DFT-LDA predicts that boehmite (HAlO2) [Cmc21, No. 36] has an electron band mass of 0.43 m_e.

DFT (PBE) gives monoclinic Co2OTe [P21/m, No. 11] a heat of formation of -0.02 eV atom⁻¹.

DFT-LDA predicts that MgNi2Zn [Fm-3m] has a bulk modulus of 173 GPa.

SevenNet-l3i5 (machine-learned potential) predicts that trigonal HgCd2SeTe2 [P3m1, No. 156] has a heat of formation of -0.41 eV atom⁻¹.

DFT (PBE) predicts that tetragonal ordered PbSe0.5Te0.5 [P4/mmm, No. 123] (uniaxial strain ∥ [110]: +0.75%) has a V/N of 33.1 A^3/atom.

PET-MAD-S 1.6 (machine-learned potential) gives monoclinic ordered Sn0.25Ge1.75C [Cm, No. 8] a V/N of 15.9 A^3/atom.

PBE+D3(BJ) predicts that trigonal ordered MoSe1.5Te0.5 [P-3m1, No. 164] has a shear modulus (VRH average) of 40.47 GPa, an isotropic Young's modulus in the Voigt–Reuss–Hill (VRH) scheme of 97.01 GPa, a C11 of 172.3 GPa, a C12 of 37.37 GPa and a C13 of 13.99 GPa.

DFT-LDA gives WMo3Te8 [Pm] a near-Fermi-level density of states (DOS, window half-width ≈ 0.4 eV) of 0.345 states/eV per atom.

mBJ gives hexagonal ordered Sn0.5Si0.5O2 [P63, No. 173] a hole conductivity effective mass (directional harmonic mean) of 4.133 m_e.

PET-MAD-S 1.6 (machine-learned potential) gives monoclinic ordered Ga0.5In0.5N [Cm, No. 8] a heat of formation of -0.34 eV atom⁻¹.

r²SCAN+D3(BJ) gives trigonal BiSbTe3 [P3m1, No. 156] (uniaxial strain ∥ [11-20]: +3%) an energy relative to the unstrained structure of 4.806 meV atom⁻¹ and a uniaxial stress (tension positive) of 1.506 GPa.

DFT (PBE) gives monoclinic La3TiO6 [Pm, No. 6] a highest spin magnetic moment among all atomic sites of 0.589 Bohr magnetons.

r²SCAN+rVV10 predicts that cubic CuPdNiSn [F-43m, No. 216] (cell parameters taken from CuPdNiGa) has a net magnetic moment μ of 0.00 Bohr magnetons per atom.

HSE06@PBE gives rhombohedral ordered AgTa0.5Nb0.5O3 [R-3, No. 148] a calculated VBM–CBM gap of 3.54 eV.

DFT (PBEsol) predicts that MgZn2-type HfAl2 (ε_biax = +1% in the (0001) plane) has an energy relative to the unstrained structure of 2.810 meV atom⁻¹ and an average in-plane stress (tensile positive) of 2.721 GPa.

SCAN gives M'-type dysprosium tantalate (-3% strain along the [010] axis, no transverse cell relaxation) (remark: not the ground state) a highest spin magnetic moment among all atomic sites of 4.906 Bohr magnetons.